ScN (space group P6_3mc), in the unit cell of InN by PBE -> mean nearest-neighbour distance 2.175 angstrom, Sc-site bond length averaged over the 4 nearest neighbours 2.188 angstrom
CdNiTiTe4, 2D form, ε_biax = +1% in plane by PBE -> mean nearest-neighbour distance 2.758 angstrom, thickness t measured between outermost atomic centres 10.62 angstrom, smallest first-neighbour distance of titanium 2.763 angstrom, longest Ti bond length in the first coordination shell 2.895 angstrom
HfWB (space group P3m1), in the unit cell of HfWC by PBEsol -> mean nearest-neighbour distance 2.200 angstrom, B-site bond length averaged over the 6 nearest neighbours 2.227 angstrom
TaWSSe3 (space group P3m1), -3% strain along the [11-20] axis, no transverse cell relaxation by PBE+D3(BJ) -> mean nearest-neighbour distance 2.504 angstrom, smallest first-neighbour distance of tungsten 2.525 angstrom, longest W bond length in the first coordination shell 2.544 angstrom
MnP-type NiSi, -1.5% biaxial strain in (100), no Poisson relaxation by PBE -> mean nearest-neighbour distance 2.274 angstrom, smallest first-neighbour distance of nickel 2.274 angstrom, longest Ni bond length in the first coordination shell 2.689 angstrom
ZrSnSe2Te2, 2D form, uniaxial Δa/a0 = +4.8% at fixed transverse dimensions, with a the shortest lattice vector by PBEsol -> mean nearest-neighbour distance 2.797 angstrom, thickness t measured between outermost atomic centres 3.597 angstrom, smallest first-neighbour distance of tin 2.812 angstrom, longest Sn bond length in the first coordination shell 2.929 angstrom
Ga5AlP6 (space group P3m1), in the unit cell of Ga5AlAs6 by PBE -> mean nearest-neighbour distance 2.485 angstrom, P-site bond length averaged over the 4 nearest neighbours 2.488 angstrom
Cu3PSb (space group P-6m2), on the lattice of Cu3PAs by PBEsol -> mean nearest-neighbour distance 2.227 angstrom, Sb-site bond length averaged over the 6 nearest neighbours 2.521 angstrom